{"compound": "B7AsO12", "space_group": "P21/c, No. 14", "method": "r2SCAN", "V/N [A^3/atom]": 13}